First-principles data

Crystal  Case  Method  Remark  Result
A-La2O3  Y-for-La substitution neighboring an Y-for-La substitution, charge +1, spin 1/2, about Cs symmetry, nucleus: La with 7 O at 2.36 to 2.69 Å, 2.64 Å from the atom with the most spin  HSE06  -  net spin on the atom (in its Voronoi cell) -0.006 electrons; net p spin on the atom (in its PAW sphere) -0.001 electrons; net d spin on the atom (in its PAW sphere) -0.002 electrons; net f spin on the atom (in its PAW sphere) -0.001 electrons
amorphous 1:2:1 indium-gallium-zinc oxide  O atom (bonded to 2 Ga and 1 Zn at 1.78 to 1.94 Å), defect-free, quenched sample 5  r²SCAN with semicore states  such values missed their lab check; a learned potential made the glass  quadrupole coupling C_Q of ¹⁷O 4.63 MHz